Calculated properties

Si, complex formed by the F interstitial and a substitutional Se impurity, charge 0, spin 1/2, about Cs symmetry, nucleus: Si with 3 Si at 2.34 Å and 1 Se at 2.41 Å, 4.15 Å from the atom with the most spin / PBEsol on HSE06 geometries (remark: probably depends on the cell's size; sensitive to the k-mesh; the isotropic part lacks core polarization) / A_iso(²⁹Si): -3.56 MHz / axial component b of the ²⁹Si hyperfine tensor (A∥ = a + 2b): -5.08 MHz
4H-SiC, complex formed by a vacant C site and a vanadium substitutional on Si, 4H polytype, charge +1, spin 1, on the hexagonal site of C and the hexagonal site of Si, about C3v symmetry, nucleus: Si with 3 C at 1.86 Å, 2.95 Å from the atom with the most spin, mean of 3 alike / r²SCAN on HSE06 geometries (remark: the isotropic part lacks core polarization) / A_iso(²⁹Si): -8.90 MHz / axial component b of the ²⁹Si hyperfine tensor (A∥ = a + 2b): -3.23 MHz
β-Si3N4 in P63/m, Ag on Si's site, charge 0, spin 3/2, about Cs symmetry, nucleus: Si with 4 N at 1.67 to 1.75 Å, 3.61 Å from the atom with the most spin, mean of 2 alike / HSE (remark: the isotropic part lacks core polarization) / A_iso(²⁹Si): 3.78 MHz / axial component b of the ²⁹Si hyperfine tensor (A∥ = a + 2b): 0.22 MHz
sinoite (Si2N2O), complex formed by a P substitutional on Si and a F substitutional on O, charge -1, spin 1/2, about C1 symmetry, nucleus: Si with 1 O at 1.63 Å and 3 N at 1.70 to 1.73 Å, 4.7 Å from the atom with the most spin / r²SCAN on HSE06 geometries (remark: this charge is never the stable one; the isotropic part lacks core polarization) / A_iso(²⁹Si): -50.3 MHz / axial component b of the ²⁹Si hyperfine tensor (A∥ = a + 2b): -2.45 MHz
zircon-type HfSiO4, Sb substitutional on Hf, charge -2, spin 1/2, about D2d symmetry, nucleus: Si with 4 O at 1.61 to 1.65 Å, 3.03 Å from the atom with the most spin, mean of 2 alike / PBEsol on HSE06 geometries (remark: this charge is never the stable one; the isotropic part lacks core polarization) / A_iso(²⁹Si): -5.21 MHz / axial component b of the ²⁹Si hyperfine tensor (A∥ = a + 2b): -0.51 MHz
zinc-blende Si0.5Ge0.5, Ag substitutional on Si, an ordered alloy, charge 0, spin 1/2, about Cs symmetry, nucleus: Si with 4 Ge at 2.36 to 2.40 Å, 4.78 Å from the atom with the most spin / r²SCAN on HSE06 geometries (remark: not the lowest state that a search found; not HSE06's ground state; may be spin-contaminated; sensitive to the k-mesh; rough, as it's sensitive to the k-mesh; the isotropic part lacks core polarization) / A_iso(²⁹Si): 16.3 MHz / axial component b of the ²⁹Si hyperfine tensor (A∥ = a + 2b): 3.12 MHz
α-quartz SiO2 in P3221, Re substitutional on Si, charge +2, spin 1/2, about C2 symmetry, nucleus: Si with 4 O at 1.58 to 1.72 Å, 3.27 Å from the atom with the most spin, mean of 2 alike / HSE (remark: the isotropic part lacks core polarization) / A_iso(²⁹Si): -11.2 MHz / axial component b of the ²⁹Si hyperfine tensor (A∥ = a + 2b): -1.50 MHz
zircon-type ZrSiO4, complex formed by a vacant O site and a N substitutional on O, charge 0, spin 1/2, about Cs symmetry, nucleus: Si with 2 O at 1.63 Å and 1 N at 1.64 Å, with the most spin / HSE (remark: this charge is never the stable one; the isotropic part lacks core polarization) / A_iso(²⁹Si): -266 MHz / axial component b of the ²⁹Si hyperfine tensor (A∥ = a + 2b): -35.5 MHz
θ-Al2O3 in C2/m, Mg on Al's site next to Si on Al's site, charge -1, spin 1/2, on the Al site with 4 O at a mean 1.77 Å and the Al site with 6 O at a mean 1.93 Å, about C1 symmetry, nucleus: Si with 4 O at 1.68 to 1.77 Å, part of the defect and with the most spin / r²SCAN on HSE06 geometries (remark: this charge is never the stable one; the isotropic part lacks core polarization) / A_iso(²⁹Si): -666 MHz / axial component b of the ²⁹Si hyperfine tensor (A∥ = a + 2b): -36.6 MHz